ZrNiPt2 (space group I4/mmm) was studied in r²SCAN, where its unscreened Drude ħω_p equals 4.12 eV, its energy of the lowest plasmon mode equals 13.45 eV, its solar absorptance at zero transmittance equals 45 %, its daylight transmittance of a 10 nm film equals 19 %, its energy width ΔE of the hyperbolic window equals 0.00 eV and its average imaginary part of the interband relative permittivity (800–2500 nm) equals 30. RuYGe2 (space group P21/m) was studied in r²SCAN, where its unscreened Drude ħω_p equals 3.56 eV, its lowest of the three principal unscreened plasma energies equals 2.38 eV, its energy of the lowest plasmon mode equals 17.17 eV, its solar absorptance at zero transmittance equals 50 %, its daylight transmittance of a 10 nm film equals 30 % and its energy width ΔE of the hyperbolic window equals 0.00 eV. Within r²SCAN, AlZn2Cu3 (space group Cmmm) is found to have an unscreened Drude ħω_p of 8.49 eV, a lowest of the three principal unscreened plasma energies of 8.38 eV, an energy of the lowest plasmon mode of 14.57 eV, a solar absorptance at zero transmittance of 26 %, a daylight transmittance of a 10 nm film of 26 % and an energy width ΔE of the hyperbolic window of 0.00 eV. In3Zr10Sb3 (space group P-62m) was studied in r²SCAN, where its unscreened Drude ħω_p equals 2.29 eV, its lowest of the three principal unscreened plasma energies equals 1.90 eV, its energy of the lowest plasmon mode equals 16.08 eV, its solar absorptance at zero transmittance equals 47 %, its daylight transmittance of a 10 nm film equals 23 % and its energy width ΔE of the hyperbolic window equals 0.00 eV. Within r²SCAN, BiO2 (space group I4/m) is found to have an unscreened Drude ħω_p of 1.98 eV, a lowest of the three principal unscreened plasma energies of 1.39 eV, an energy of the lowest plasmon mode of 1.33 eV, a transparency bandwidth above the plasmon resonance of 0.82 eV, a solar absorptance at zero transmittance of 74 % and a daylight transmittance of a 10 nm film of 84 %. Nb14TaTi (space group Cmmm) was studied in r²SCAN, where its unscreened Drude ħω_p equals 6.53 eV, its lowest of the three principal unscreened plasma energies equals 5.68 eV, its energy of the lowest plasmon mode equals 10.46 eV, its Q_LSP (−ε′/ε″) at 633 nm equals 0.22, its solar absorptance at zero transmittance equals 30 % and its daylight transmittance of a 10 nm film equals 25 %. Ga5CuRh4 (space group P4/mmm) was studied in r²SCAN, where its unscreened Drude ħω_p equals 4.21 eV, its energy of the lowest plasmon mode equals 19.22 eV, its Q_LSP (−ε′/ε″) at 633 nm equals 0.07, its solar absorptance at zero transmittance equals 41 %, its daylight transmittance of a 10 nm film equals 26 % and its energy width ΔE of the hyperbolic window equals 0.00 eV. La2Cu3Zn6 (space group P-62m) was studied in r²SCAN, where its unscreened Drude ħω_p equals 3.81 eV, its lowest of the three principal unscreened plasma energies equals 3.39 eV, its energy of the lowest plasmon mode equals 12.12 eV, its Q_LSP (−ε′/ε″) at 633 nm equals 0.78, its solar absorptance at zero transmittance equals 31 % and its daylight transmittance of a 10 nm film equals 25 %.